Relaxed structures from a DFT study of Mn substituting for Co at the coincidence interface of Si-terminated CoSi2(111) with Ta-terminated WC-type TaN(0001)

They can include metastable forms and reference structures, such as a clean host or a free molecule. Learned potentials proposed many of the starting structures, and made any amorphous part.

A periodic cell (Co34MnN36Si70Ta48), relaxed in r2SCAN with the first 45 atoms held:
189
Lattice="9.3964 3.255 0 -7.5171 6.51 0 -0.1639 0.9145 26.5371" pbc="T T T"
Si 1.687 0.742 0.128
Si -0.131 4.011 0.103
Si 3.576 4.045 0.129
Si 7.318 3.988 0.099
Si -3.946 4.058 0.101
Si -2.024 7.272 0.135
Si 1.707 7.274 0.096
N 1.868 2.199 21.622
N -0.972 2.737 21.575
N 6.531 3.838 21.599
N 3.727 4.382 21.619
N 0.939 4.903 21.608
N -1.88 5.462 21.583
N -4.708 6.033 21.604
N 5.61 6.568 21.572
N -2.832 8.194 21.626
N 2.803 7.103 21.67
N -0.011 7.632 21.677
N 1.852 9.805 21.669
Ta 0.573 3.221 23.025
Ta 5.259 4.99 23.018
Ta -3.072 6.56 23.031
Ta -2.212 3.837 23.082
Ta 8.086 4.396 23.073
Ta 2.438 5.461 23.113
Ta -0.325 5.97 23.085
Ta -5.94 7.055 23.11
Ta 4.397 7.661 23.074
Ta -1.253 8.77 23.114
Ta 3.425 2.756 23.169
Ta 1.547 8.18 23.328
Si 5.187 3.729 25.204
Si 1.699 3.808 25.207
Si 3.328 7.011 25.234
Si -0.369 7.232 25.238
Si -4.138 7.261 25.209
Si 1.672 10.322 25.232
Si -2.219 3.852 25.54
Co -0.35 2.758 25.626
Co -2.204 6.015 25.647
Co 5.301 6.028 25.629
Co -5.937 5.936 25.697
Co 1.456 6.027 25.702
Co -0.284 9.345 25.703
Co 3.421 2.764 26.134
Si -0.184 1.842 1.571
Si -5.816 5.098 1.585
Si -2.046 5.106 1.579
Si 1.692 5.107 1.587
Si 5.451 5.117 1.573
Si -0.174 8.367 1.586
Si 3.578 1.85 1.792
Co -3.931 4.024 2.345
Co -0.181 4.008 2.349
Co 7.328 4.031 2.34
Co 1.697 7.274 2.348
Co 1.665 0.746 2.381
Co 3.577 4.058 2.381
Co -2.023 7.256 2.385
Si 1.669 9.435 3.138
Si -2.063 2.937 3.153
Si 1.691 2.936 3.17
Si 5.464 2.942 3.155
Si -3.937 6.181 3.162
Si -0.158 6.168 3.161
Si 3.581 6.218 3.15
Si 1.69 0.77 4.685
Si -3.95 4.022 4.664
Si -0.19 4.015 4.669
Si 3.566 4.02 4.688
Si 7.32 4.032 4.657
Si -2.066 7.271 4.689
Si 1.683 7.271 4.666
Co 5.449 2.937 5.441
Co 3.56 6.189 5.436
Co 1.678 9.453 5.417
Co -2.075 2.943 5.455
Co 1.688 2.936 5.469
Co -3.947 6.194 5.454
Co -0.19 6.176 5.456
Si -0.2 1.865 6.217
Si 3.573 1.853 6.226
Si -2.073 5.104 6.233
Si 1.686 5.103 6.238
Si 5.442 5.109 6.216
Si -0.202 8.35 6.202
Si 3.57 8.357 6.186
Si 1.671 9.45 7.642
Si -2.088 2.953 7.748
Si 5.452 2.952 7.718
Si -3.936 6.196 7.735
Si -0.226 6.176 7.739
Si 3.563 6.178 7.715
Si 1.681 2.946 7.754
Co 5.414 5.117 8.543
Co 3.564 8.348 8.492
Co -0.213 8.354 8.516
Co -0.229 1.857 8.556
Co 3.613 1.882 8.553
Co -2.092 5.103 8.574
Co 1.676 5.106 8.582
Si -5.785 7.3 9.124
Si 1.683 7.24 9.153
Si -3.943 4.015 9.329
Si 3.561 4.028 9.338
Si 7.238 4.045 9.279
Si -2.07 7.256 9.339
Si -0.227 4.038 9.358
Mn 1.66 9.397 10.001
Si 3.637 8.296 10.749
Si 3.579 1.827 10.811
Si -0.19 1.951 10.821
Si 1.663 5.067 10.809
Si 5.417 5.096 10.826
Si -0.296 8.325 10.766
Si -2.092 5.107 10.86
Co -5.852 7.262 11.349
Co 7.273 3.92 11.671
Co -3.904 3.922 11.839
Co 3.511 4.095 11.796
Co -0.222 4.204 11.867
Co -2.004 7.17 11.908
Si -1.996 2.769 12.212
Si 5.315 2.924 12.175
Si -4.144 6.174 12.249
Si 3.44 6.337 12.17
Si 0.558 6.672 12.212
Si 1.693 2.811 12.252
Si 1.745 9.484 12.325
Ta 5.32 4.946 14.136
Ta 3.45 2.791 14.312
Ta 8.121 4.371 14.341
Ta -5.955 7.121 14.252
Ta 4.39 7.67 14.334
Ta 0.546 3.304 14.429
Ta -2.204 3.909 14.392
Ta 2.47 5.427 14.36
Ta -0.378 5.979 14.402
Ta 1.571 8.097 14.385
Ta -1.209 8.697 14.366
Ta -3.084 6.592 14.457
N 1.876 2.219 15.798
N -0.986 2.75 15.847
N 6.563 3.849 15.779
N 3.754 4.382 15.767
N -4.711 6.021 15.816
N 5.606 6.558 15.777
N 2.827 7.063 15.83
N -2.81 8.207 15.847
N 1.87 9.803 15.793
N 0.918 4.919 15.867
N -1.901 5.478 15.901
N -0.006 7.62 15.862
Ta 5.309 4.927 17.22
Ta -5.968 7.095 17.249
Ta 3.435 2.758 17.256
Ta 0.612 3.291 17.28
Ta -2.216 3.836 17.276
Ta 8.128 4.379 17.258
Ta 2.495 5.465 17.271
Ta -0.323 6.01 17.301
Ta -3.152 6.562 17.294
Ta 4.365 7.637 17.258
Ta 1.558 8.179 17.282
Ta -1.263 8.73 17.274
N 1.87 2.206 18.716
N -0.961 2.746 18.718
N 6.558 3.843 18.706
N 3.744 4.382 18.708
N 0.931 4.924 18.729
N -1.892 5.467 18.73
N -4.722 6.013 18.717
N 5.613 6.551 18.703
N 2.801 7.097 18.734
N -0.008 7.642 18.742
N -2.833 8.192 18.728
N 1.864 9.803 18.727
Ta 5.301 4.924 20.148
Ta 3.428 2.756 20.184
Ta 0.613 3.291 20.164
Ta -2.212 3.838 20.159
Ta 8.12 4.372 20.171
Ta 2.492 5.47 20.187
Ta -0.32 6.01 20.189
Ta -3.148 6.559 20.169
Ta -5.972 7.094 20.182
Ta 4.362 7.645 20.172
Ta 1.55 8.18 20.231
Ta -1.268 8.722 20.189

A periodic cell (Co35N36Si70Ta48), relaxed in r2SCAN with the first 45 atoms held:
189
Lattice="9.3964 3.255 0 -7.5171 6.51 0 -0.1639 0.9145 26.5371" pbc="T T T"
Si 1.687 0.742 0.128
Si -0.131 4.011 0.103
Si 3.576 4.045 0.129
Si 7.318 3.988 0.099
Si -3.946 4.058 0.101
Si -2.024 7.272 0.135
Si 1.707 7.274 0.096
N 1.868 2.199 21.622
N -0.972 2.737 21.575
N 6.531 3.838 21.599
N 3.727 4.382 21.619
N 0.939 4.903 21.608
N -1.88 5.462 21.583
N -4.708 6.033 21.604
N 5.61 6.568 21.572
N -2.832 8.194 21.626
N 2.803 7.103 21.67
N -0.011 7.632 21.677
N 1.852 9.805 21.669
Ta 0.573 3.221 23.025
Ta 5.259 4.99 23.018
Ta -3.072 6.56 23.031
Ta -2.212 3.837 23.082
Ta 8.086 4.396 23.073
Ta 2.438 5.461 23.113
Ta -0.325 5.97 23.085
Ta -5.94 7.055 23.11
Ta 4.397 7.661 23.074
Ta -1.253 8.77 23.114
Ta 3.425 2.756 23.169
Ta 1.547 8.18 23.328
Si 5.187 3.729 25.204
Si 1.699 3.808 25.207
Si 3.328 7.011 25.234
Si -0.369 7.232 25.238
Si -4.138 7.261 25.209
Si 1.672 10.322 25.232
Si -2.219 3.852 25.54
Co -0.35 2.758 25.626
Co -2.204 6.015 25.647
Co 5.301 6.028 25.629
Co -5.937 5.936 25.697
Co 1.456 6.027 25.702
Co -0.284 9.345 25.703
Co 3.421 2.764 26.134
Si -0.182 1.846 1.572
Si -5.813 5.102 1.586
Si -2.045 5.11 1.581
Si 1.694 5.11 1.588
Si 5.453 5.122 1.574
Si -0.173 8.37 1.588
Si 3.584 1.857 1.793
Co -3.929 4.029 2.347
Co -0.179 4.013 2.349
Co 7.33 4.036 2.341
Co 1.7 7.277 2.347
Co 1.67 0.752 2.379
Co 3.581 4.065 2.383
Co -2.021 7.26 2.388
Si 1.672 9.44 3.134
Si -2.06 2.943 3.156
Si 1.695 2.942 3.169
Si 5.467 2.948 3.159
Si -3.934 6.187 3.168
Si -0.155 6.173 3.163
Si 3.584 6.223 3.155
Si 1.695 0.779 4.683
Si -3.943 4.03 4.666
Si -0.184 4.028 4.668
Si 3.576 4.035 4.691
Si 7.327 4.043 4.656
Si -2.065 7.28 4.692
Si 1.685 7.282 4.664
Co 5.462 2.948 5.446
Co 3.564 6.209 5.443
Co 1.683 9.461 5.407
Co 1.696 2.947 5.466
Co -2.066 2.955 5.462
Co -3.946 6.2 5.465
Co -0.187 6.188 5.462
Si -0.191 1.873 6.211
Si 3.584 1.866 6.222
Si -2.068 5.116 6.238
Si 1.693 5.114 6.236
Si 5.446 5.123 6.214
Si -0.191 8.363 6.211
Si 3.569 8.372 6.203
Si 1.674 9.473 7.625
Si 1.7 2.954 7.747
Si 5.477 2.976 7.724
Si -3.938 6.206 7.743
Si -0.218 6.189 7.742
Si 3.556 6.198 7.719
Si -2.084 2.967 7.753
Co 3.643 1.901 8.541
Co 5.407 5.153 8.536
Co -0.167 8.374 8.544
Co 3.529 8.377 8.532
Co -0.213 1.853 8.558
Co -2.088 5.12 8.584
Co 1.676 5.102 8.577
Si -5.753 7.336 9.11
Si 7.239 4.078 9.246
Si 1.685 7.227 9.167
Si -3.942 4.039 9.343
Si 3.572 4.04 9.332
Si -2.061 7.274 9.34
Si -0.226 4.053 9.356
Co 1.657 9.41 9.988
Si 3.578 1.836 10.805
Si -0.185 1.995 10.814
Si 1.672 5.065 10.803
Si 5.427 5.116 10.817
Si -0.302 8.322 10.778
Si 3.642 8.279 10.774
Si -2.085 5.13 10.878
Co -5.883 7.244 11.314
Co 7.323 3.931 11.581
Co 3.515 4.104 11.788
Co -3.889 3.925 11.859
Co -0.207 4.216 11.861
Co -2.054 7.211 11.914
Si -1.988 2.764 12.218
Si 1.7 2.799 12.249
Si 5.345 2.966 12.162
Si -4.163 6.185 12.247
Si 3.427 6.355 12.173
Si 0.541 6.671 12.2
Si 1.747 9.498 12.326
Ta 5.311 4.939 14.157
Ta 3.453 2.785 14.303
Ta 8.115 4.366 14.343
Ta -5.957 7.118 14.254
Ta 4.392 7.665 14.341
Ta 0.544 3.301 14.424
Ta -2.206 3.902 14.395
Ta 2.469 5.424 14.358
Ta -0.38 5.976 14.396
Ta 1.57 8.096 14.376
Ta -1.215 8.695 14.364
Ta -3.089 6.583 14.453
N 1.875 2.216 15.794
N -0.986 2.746 15.845
N 6.558 3.845 15.783
N 3.752 4.38 15.768
N -4.714 6.018 15.818
N 5.605 6.555 15.783
N 2.824 7.062 15.827
N -2.811 8.202 15.844
N 1.868 9.8 15.792
N 0.917 4.915 15.864
N -1.901 5.475 15.9
N -0.006 7.618 15.857
Ta 5.307 4.925 17.223
Ta -5.969 7.093 17.249
Ta 3.434 2.755 17.254
Ta 0.611 3.289 17.278
Ta -2.217 3.834 17.277
Ta 8.126 4.377 17.258
Ta 2.494 5.462 17.269
Ta -0.324 6.007 17.299
Ta -3.153 6.559 17.292
Ta 4.364 7.635 17.259
Ta 1.556 8.176 17.28
Ta -1.264 8.727 17.273
N 1.869 2.204 18.716
N -0.961 2.744 18.718
N 6.557 3.84 18.706
N 3.742 4.38 18.709
N 0.93 4.922 18.728
N -1.893 5.466 18.729
N -4.722 6.011 18.717
N 5.613 6.55 18.705
N 2.8 7.096 18.733
N -0.009 7.641 18.741
N -2.834 8.19 18.727
N 1.863 9.801 18.726
Ta 5.301 4.923 20.148
Ta 3.428 2.755 20.183
Ta 0.613 3.29 20.163
Ta -2.212 3.837 20.16
Ta 8.12 4.372 20.171
Ta 2.491 5.469 20.186
Ta -0.32 6.009 20.188
Ta -3.149 6.558 20.169
Ta -5.972 7.093 20.182
Ta 4.361 7.645 20.173
Ta 1.549 8.179 20.231
Ta -1.269 8.721 20.188

A periodic cell (Co34MnN36Si70Ta48), relaxed in r2SCAN with the first 45 atoms held:
189
Lattice="9.3964 3.255 0 -7.5171 6.51 0 -0.1639 0.9145 26.5371" pbc="T T T"
Si 1.687 0.742 0.128
Si -0.131 4.011 0.103
Si 3.576 4.045 0.129
Si 7.318 3.988 0.099
Si -3.946 4.058 0.101
Si -2.024 7.272 0.135
Si 1.707 7.274 0.096
N 1.868 2.199 21.622
N -0.972 2.737 21.575
N 6.531 3.838 21.599
N 3.727 4.382 21.619
N 0.939 4.903 21.608
N -1.88 5.462 21.583
N -4.708 6.033 21.604
N 5.61 6.568 21.572
N -2.832 8.194 21.626
N 2.803 7.103 21.67
N -0.011 7.632 21.677
N 1.852 9.805 21.669
Ta 0.573 3.221 23.025
Ta 5.259 4.99 23.018
Ta -3.072 6.56 23.031
Ta -2.212 3.837 23.082
Ta 8.086 4.396 23.073
Ta 2.438 5.461 23.113
Ta -0.325 5.97 23.085
Ta -5.94 7.055 23.11
Ta 4.397 7.661 23.074
Ta -1.253 8.77 23.114
Ta 3.425 2.756 23.169
Ta 1.547 8.18 23.328
Si 5.187 3.729 25.204
Si 1.699 3.808 25.207
Si 3.328 7.011 25.234
Si -0.369 7.232 25.238
Si -4.138 7.261 25.209
Si 1.672 10.322 25.232
Si -2.219 3.852 25.54
Co -0.35 2.758 25.626
Co -2.204 6.015 25.647
Co 5.301 6.028 25.629
Co -5.937 5.936 25.697
Co 1.456 6.027 25.702
Co -0.284 9.345 25.703
Co 3.421 2.764 26.134
Si -0.218 1.831 1.571
Si -2.086 5.096 1.581
Si 1.658 5.097 1.588
Si 5.419 5.105 1.572
Si 3.544 8.34 1.585
Si -0.204 8.355 1.588
Si 3.525 1.834 1.79
Co -3.975 4.005 2.346
Co -0.225 4 2.345
Co 7.295 4.016 2.341
Co 1.617 0.728 2.381
Co 3.537 4.045 2.378
Co -2.071 7.244 2.381
Co 1.658 7.26 2.353
Si 5.42 2.929 3.13
Si -2.11 2.92 3.152
Si 1.637 2.921 3.152
Si -3.991 6.161 3.158
Si -0.208 6.155 3.159
Si 3.53 6.199 3.163
Si 1.622 9.417 3.167
Si 1.585 0.731 4.681
Si -4.043 3.993 4.664
Si -0.288 3.991 4.665
Si 3.473 3.998 4.678
Si 7.247 4.006 4.657
Si -2.16 7.237 4.683
Si 1.601 7.242 4.673
Co 1.583 2.906 5.437
Co 5.367 2.913 5.403
Co -4.055 6.153 5.446
Co -2.176 2.915 5.455
Co -0.287 6.154 5.457
Co 3.472 6.157 5.463
Co 1.585 9.411 5.463
Si -0.301 1.821 6.208
Si 3.465 1.821 6.158
Si -2.179 5.074 6.227
Si 1.584 5.071 6.224
Si 5.345 5.079 6.225
Si -0.289 8.323 6.213
Si 3.458 8.32 6.21
Si 5.323 2.91 7.631
Si -2.245 2.908 7.741
Si 1.519 2.909 7.717
Si -4.124 6.137 7.717
Si -0.329 6.142 7.738
Si 3.428 6.115 7.747
Si 1.541 9.395 7.746
Co -0.376 1.842 8.535
Co 3.428 1.857 8.454
Co -0.356 8.327 8.543
Co 3.407 8.26 8.543
Co 5.304 5.019 8.585
Co -2.248 5.063 8.571
Co 1.515 5.059 8.555
Si -5.981 7.231 9.101
Si -2.237 7.207 9.101
Si -4.116 3.937 9.316
Si 3.338 4.028 9.295
Si 7.228 3.983 9.296
Si 1.506 7.197 9.336
Si -0.352 3.986 9.356
Mn 5.239 2.831 10.063
Si 3.288 1.816 10.714
Si -0.357 1.802 10.796
Si -2.237 4.974 10.781
Si 1.499 5.015 10.85
Si 3.352 8.239 10.791
Si -0.294 8.274 10.796
Si 5.286 5.085 10.879
Co -6 7.181 11.331
Co 7.08 3.826 11.779
Co -4.013 3.934 11.793
Co 3.431 4.019 11.787
Co 1.376 7.089 11.807
Co -0.353 4.063 11.872
Si -2.155 2.703 12.203
Si 3.444 6.238 12.217
Si -1.113 6.483 12.159
Si 1.591 2.733 12.258
Si 5.136 2.671 12.295
Si -4.295 6.129 12.268
Si 1.607 9.431 12.253
Ta 5.339 4.945 14.136
Ta 3.439 2.784 14.341
Ta 8.125 4.382 14.328
Ta -5.95 7.114 14.25
Ta 4.425 7.67 14.344
Ta -2.177 3.917 14.374
Ta 2.478 5.444 14.381
Ta -0.242 5.987 14.402
Ta -3.046 6.628 14.368
Ta 1.614 8.128 14.419
Ta -1.172 8.717 14.389
Ta 0.572 3.33 14.451
N 1.884 2.221 15.813
N -0.964 2.762 15.847
N 6.585 3.859 15.78
N 3.776 4.384 15.782
N -4.678 6.035 15.79
N 5.639 6.564 15.778
N 2.849 7.08 15.845
N -2.794 8.219 15.832
N 1.888 9.818 15.799
N 0.954 4.914 15.896
N -1.852 5.496 15.861
N 0.033 7.635 15.88
Ta 5.328 4.933 17.223
Ta -5.946 7.103 17.249
Ta 3.454 2.762 17.261
Ta 0.63 3.295 17.292
Ta -2.195 3.848 17.266
Ta 8.145 4.389 17.26
Ta 2.52 5.472 17.283
Ta -0.303 6.019 17.302
Ta -3.127 6.569 17.266
Ta 4.391 7.648 17.258
Ta 1.579 8.188 17.297
Ta -1.244 8.734 17.278
N 1.883 2.209 18.722
N -0.95 2.751 18.719
N 6.571 3.848 18.708
N 3.759 4.385 18.713
N 0.944 4.929 18.734
N -1.88 5.474 18.722
N -4.703 6.019 18.711
N 5.63 6.558 18.701
N 2.818 7.103 18.74
N 0.005 7.647 18.748
N -2.819 8.192 18.724
N 1.877 9.811 18.73
Ta 5.31 4.927 20.149
Ta 3.436 2.758 20.185
Ta 0.62 3.293 20.167
Ta -2.205 3.842 20.157
Ta 8.127 4.375 20.172
Ta 2.499 5.473 20.191
Ta -0.314 6.013 20.189
Ta -3.141 6.561 20.163
Ta -5.964 7.097 20.182
Ta 4.371 7.649 20.172
Ta 1.557 8.183 20.235
Ta -1.262 8.724 20.189

A periodic cell (Co35N36Si70Ta48), relaxed in r2SCAN with the first 45 atoms held:
189
Lattice="9.3964 3.255 0 -7.5171 6.51 0 -0.1639 0.9145 26.5371" pbc="T T T"
Si 1.687 0.742 0.128
Si -0.131 4.011 0.103
Si 3.576 4.045 0.129
Si 7.318 3.988 0.099
Si -3.946 4.058 0.101
Si -2.024 7.272 0.135
Si 1.707 7.274 0.096
N 1.868 2.199 21.622
N -0.972 2.737 21.575
N 6.531 3.838 21.599
N 3.727 4.382 21.619
N 0.939 4.903 21.608
N -1.88 5.462 21.583
N -4.708 6.033 21.604
N 5.61 6.568 21.572
N -2.832 8.194 21.626
N 2.803 7.103 21.67
N -0.011 7.632 21.677
N 1.852 9.805 21.669
Ta 0.573 3.221 23.025
Ta 5.259 4.99 23.018
Ta -3.072 6.56 23.031
Ta -2.212 3.837 23.082
Ta 8.086 4.396 23.073
Ta 2.438 5.461 23.113
Ta -0.325 5.97 23.085
Ta -5.94 7.055 23.11
Ta 4.397 7.661 23.074
Ta -1.253 8.77 23.114
Ta 3.425 2.756 23.169
Ta 1.547 8.18 23.328
Si 5.187 3.729 25.204
Si 1.699 3.808 25.207
Si 3.328 7.011 25.234
Si -0.369 7.232 25.238
Si -4.138 7.261 25.209
Si 1.672 10.322 25.232
Si -2.219 3.852 25.54
Co -0.35 2.758 25.626
Co -2.204 6.015 25.647
Co 5.301 6.028 25.629
Co -5.937 5.936 25.697
Co 1.456 6.027 25.702
Co -0.284 9.345 25.703
Co 3.421 2.764 26.134
Si -0.213 1.832 1.57
Si -2.082 5.093 1.581
Si 1.661 5.098 1.589
Si 5.422 5.106 1.572
Si 3.547 8.341 1.586
Si -0.201 8.355 1.588
Si 3.528 1.833 1.791
Co -3.971 4.006 2.347
Co -0.22 3.999 2.347
Co 7.3 4.018 2.339
Co 1.62 0.728 2.383
Co 3.539 4.046 2.378
Co -2.067 7.242 2.38
Co 1.661 7.261 2.354
Si 5.424 2.928 3.123
Si -2.104 2.921 3.151
Si 1.642 2.921 3.158
Si -3.987 6.162 3.161
Si -0.203 6.155 3.16
Si 3.533 6.199 3.164
Si 1.626 9.417 3.172
Si 1.588 0.729 4.685
Si -4.036 3.996 4.664
Si -0.275 3.989 4.668
Si 3.483 3.997 4.678
Si 7.253 4.002 4.653
Si -2.154 7.236 4.681
Si 1.611 7.241 4.673
Co 1.6 2.903 5.448
Co 5.374 2.909 5.389
Co -2.168 2.912 5.453
Co -4.05 6.159 5.453
Co -0.279 6.157 5.457
Co 3.482 6.157 5.466
Co 1.588 9.408 5.471
Si -0.29 1.823 6.207
Si 3.478 1.823 6.178
Si -2.17 5.072 6.218
Si 1.592 5.07 6.223
Si 5.354 5.074 6.22
Si -0.287 8.323 6.221
Si 3.465 8.321 6.21
Si 5.335 2.912 7.607
Si -2.228 2.888 7.737
Si 1.552 2.912 7.728
Si -4.113 6.134 7.722
Si -0.329 6.14 7.735
Si 3.434 6.112 7.748
Si 1.545 9.395 7.753
Co -0.341 1.843 8.529
Co 3.484 1.858 8.502
Co 3.413 8.259 8.546
Co -2.242 5.039 8.553
Co 5.311 4.993 8.587
Co 1.514 5.074 8.552
Co -0.376 8.335 8.571
Si -5.964 7.228 9.114
Si -2.216 7.171 9.115
Si -4.111 3.932 9.309
Si -0.342 3.987 9.348
Si 3.335 4.037 9.296
Si 7.251 4 9.284
Si 1.518 7.199 9.341
Co 5.256 2.833 10.08
Si 3.272 1.814 10.728
Si -0.356 1.813 10.79
Si -2.235 4.977 10.767
Si 1.504 5.015 10.849
Si 3.357 8.242 10.802
Si -0.259 8.26 10.808
Si 5.289 5.107 10.861
Co -6.021 7.185 11.343
Co 7.053 3.816 11.743
Co 3.449 3.989 11.748
Co -4.014 3.957 11.775
Co 1.415 7.079 11.82
Co -0.361 4.067 11.852
Si -2.164 2.698 12.2
Si 3.469 6.215 12.212
Si -1.115 6.505 12.151
Si 5.128 2.63 12.3
Si 1.585 2.742 12.26
Si -4.29 6.149 12.259
Si 1.593 9.426 12.254
Ta 5.334 4.94 14.139
Ta -5.952 7.114 14.249
Ta 3.435 2.783 14.343
Ta 8.121 4.382 14.328
Ta 4.423 7.671 14.335
Ta -2.18 3.91 14.372
Ta 2.476 5.445 14.376
Ta -0.245 5.986 14.396
Ta -3.047 6.628 14.368
Ta 1.609 8.129 14.423
Ta -1.168 8.716 14.39
Ta 0.567 3.332 14.451
N 1.882 2.221 15.812
N -0.965 2.76 15.849
N 6.582 3.857 15.782
N 3.773 4.384 15.783
N -4.68 6.035 15.788
N 5.634 6.563 15.776
N 2.846 7.079 15.844
N -2.795 8.219 15.831
N 1.884 9.818 15.799
N 0.951 4.915 15.894
N -1.855 5.494 15.861
N 0.029 7.634 15.88
Ta 5.325 4.933 17.223
Ta -5.947 7.102 17.248
Ta 3.452 2.762 17.261
Ta 0.628 3.294 17.291
Ta -2.197 3.847 17.266
Ta 8.143 4.388 17.26
Ta 2.518 5.472 17.282
Ta -0.305 6.018 17.301
Ta -3.129 6.568 17.265
Ta 4.389 7.647 17.256
Ta 1.577 8.188 17.297
Ta -1.246 8.734 17.279
N 1.881 2.209 18.721
N -0.952 2.751 18.719
N 6.569 3.848 18.708
N 3.757 4.385 18.713
N 0.942 4.929 18.733
N -1.882 5.473 18.722
N -4.704 6.019 18.71
N 5.628 6.557 18.701
N 2.817 7.102 18.739
N 0.003 7.647 18.747
N -2.821 8.191 18.724
N 1.876 9.811 18.73
Ta 5.309 4.927 20.149
Ta 3.435 2.758 20.185
Ta 0.619 3.293 20.167
Ta -2.205 3.841 20.157
Ta 8.126 4.375 20.172
Ta 2.498 5.472 20.19
Ta -0.314 6.012 20.189
Ta -3.142 6.561 20.163
Ta -5.964 7.096 20.182
Ta 4.37 7.649 20.171
Ta 1.556 8.183 20.235
Ta -1.262 8.724 20.189

A periodic cell (Co34MnN36Si70Ta48), relaxed in r2SCAN with the first 45 atoms held:
189
Lattice="9.3964 3.255 0 -7.5171 6.51 0 -0.1639 0.9145 26.5371" pbc="T T T"
Si 1.687 0.742 0.128
Si -0.131 4.011 0.103
Si 3.576 4.045 0.129
Si 7.318 3.988 0.099
Si -3.946 4.058 0.101
Si -2.024 7.272 0.135
Si 1.707 7.274 0.096
N 1.868 2.199 21.622
N -0.972 2.737 21.575
N 6.531 3.838 21.599
N 3.727 4.382 21.619
N 0.939 4.903 21.608
N -1.88 5.462 21.583
N -4.708 6.033 21.604
N 5.61 6.568 21.572
N -2.832 8.194 21.626
N 2.803 7.103 21.67
N -0.011 7.632 21.677
N 1.852 9.805 21.669
Ta 0.573 3.221 23.025
Ta 5.259 4.99 23.018
Ta -3.072 6.56 23.031
Ta -2.212 3.837 23.082
Ta 8.086 4.396 23.073
Ta 2.438 5.461 23.113
Ta -0.325 5.97 23.085
Ta -5.94 7.055 23.11
Ta 4.397 7.661 23.074
Ta -1.253 8.77 23.114
Ta 3.425 2.756 23.169
Ta 1.547 8.18 23.328
Si 5.187 3.729 25.204
Si 1.699 3.808 25.207
Si 3.328 7.011 25.234
Si -0.369 7.232 25.238
Si -4.138 7.261 25.209
Si 1.672 10.322 25.232
Si -2.219 3.852 25.54
Co -0.35 2.758 25.626
Co -2.204 6.015 25.647
Co 5.301 6.028 25.629
Co -5.937 5.936 25.697
Co 1.456 6.027 25.702
Co -0.284 9.345 25.703
Co 3.421 2.764 26.134
Si -0.186 1.794 1.57
Si -2.049 5.064 1.578
Si 1.693 5.059 1.588
Si 5.451 5.07 1.573
Si -0.173 8.318 1.589
Si 3.575 8.309 1.584
Si 3.573 1.784 1.793
Co -3.939 3.972 2.344
Co -0.182 3.957 2.342
Co 7.329 3.972 2.341
Co 1.656 0.688 2.382
Co 3.58 3.999 2.378
Co -2.025 7.202 2.39
Co 1.697 7.216 2.351
Si -2.066 2.878 3.12
Si 1.69 2.873 3.157
Si 5.463 2.877 3.164
Si -3.945 6.118 3.167
Si -0.161 6.106 3.163
Si 3.579 6.153 3.155
Si 1.667 9.366 3.158
Si -3.964 3.912 4.66
Si -0.188 3.905 4.657
Si 3.57 3.899 4.685
Si 7.323 3.905 4.654
Si -5.838 7.15 4.683
Si -2.069 7.157 4.694
Si 1.684 7.154 4.673
Co -2.084 2.823 5.4
Co 1.693 2.808 5.447
Co 1.671 9.312 5.447
Co 5.456 2.815 5.46
Co -3.961 6.071 5.463
Co -0.191 6.059 5.461
Co 3.562 6.061 5.453
Si -0.199 1.72 6.163
Si 3.575 1.725 6.213
Si -2.081 4.982 6.214
Si 1.686 4.971 6.226
Si 5.436 4.973 6.222
Si -0.199 8.22 6.238
Si 3.555 8.228 6.216
Si -2.116 2.775 7.634
Si 1.693 2.74 7.717
Si 5.455 2.776 7.744
Si -3.966 6.017 7.747
Si -0.214 6.018 7.739
Si 3.554 5.987 7.737
Si 1.66 9.244 7.728
Co -0.268 1.658 8.464
Co 3.6 1.685 8.538
Co 3.525 8.135 8.542
Co -2.104 4.904 8.552
Co 1.677 4.905 8.556
Co 5.454 4.948 8.581
Co -0.205 8.147 8.573
Si -0.187 3.839 9.11
Si -5.85 7.097 9.112
Si 7.283 3.732 9.302
Si 3.574 3.835 9.304
Si -4.022 3.874 9.299
Si -2.063 7.075 9.354
Si 1.654 7.074 9.358
Mn -2.034 2.734 10.07
Si -0.206 1.535 10.726
Si 1.714 4.943 10.764
Si -2.137 4.967 10.811
Si -3.945 8.13 10.783
Si 3.512 8.136 10.807
Si 5.358 4.867 10.869
Si -0.2 8.129 10.872
Co -5.863 7.073 11.343
Co -3.872 3.785 11.77
Co 7.187 3.793 11.772
Co 3.461 3.877 11.774
Co -1.937 6.975 11.856
Co 1.57 7.031 11.896
Si 5.251 2.696 12.202
Si -0.124 5.115 12.164
Si -4.107 6.007 12.248
Si 3.607 6.081 12.19
Si 1.663 2.592 12.268
Si -1.878 2.685 12.306
Si 1.716 9.367 12.269
Ta 5.326 4.954 14.136
Ta 3.425 2.807 14.335
Ta 8.144 4.387 14.348
Ta 2.444 5.467 14.347
Ta -5.941 7.125 14.252
Ta 4.403 7.66 14.311
Ta 0.524 3.36 14.36
Ta -2.229 3.944 14.394
Ta -0.325 6.117 14.402
Ta -3.091 6.65 14.437
Ta -1.204 8.732 14.395
Ta 1.568 8.154 14.453
N 1.859 2.247 15.786
N -0.984 2.782 15.829
N 6.571 3.883 15.788
N 3.752 4.41 15.77
N 0.911 4.958 15.85
N -4.71 6.039 15.798
N 5.615 6.579 15.773
N 2.821 7.097 15.839
N 1.876 9.832 15.819
N -1.886 5.52 15.884
N 0.008 7.678 15.904
N -2.815 8.246 15.852
Ta 5.31 4.95 17.221
Ta -5.965 7.121 17.249
Ta 3.43 2.783 17.258
Ta 0.609 3.317 17.261
Ta -2.212 3.864 17.269
Ta 8.129 4.408 17.261
Ta 2.497 5.487 17.267
Ta -0.325 6.036 17.303
Ta -3.15 6.585 17.286
Ta 4.369 7.659 17.255
Ta 1.563 8.205 17.309
Ta -1.265 8.757 17.288
N 1.866 2.225 18.713
N -0.959 2.766 18.714
N 6.558 3.862 18.71
N 3.743 4.399 18.708
N 0.93 4.938 18.723
N -1.892 5.483 18.728
N -4.72 6.028 18.714
N 5.616 6.568 18.702
N 2.806 7.111 18.738
N -2.835 8.207 18.73
N 1.866 9.824 18.734
N -0.009 7.659 18.752
Ta 5.301 4.934 20.148
Ta 3.427 2.765 20.184
Ta 0.613 3.3 20.16
Ta -2.211 3.847 20.157
Ta 8.121 4.383 20.172
Ta 2.492 5.478 20.186
Ta -0.319 6.018 20.189
Ta -3.148 6.567 20.168
Ta -5.971 7.103 20.182
Ta 4.364 7.654 20.172
Ta 1.551 8.189 20.238
Ta -1.269 8.731 20.192
